Calculated properties

| crystal | case | method | remark | vacuum level at the polarization's positive face minus that at its negative face [eV] |
|---|---|---|---|---|
| unsupported (101) nanosheet comprising 8 cationic layers of orthorhombic Pca21-ZrO2 | bulk P along [001], NH-substituted surfaces (3 O replaced per 37 Å² on each) | PBEsol on r2SCAN+rVV10 geometries | not checked against measurements; it may have no barrier to the lower form; sensitive to the arrangement of H; only metastable | -1.39 |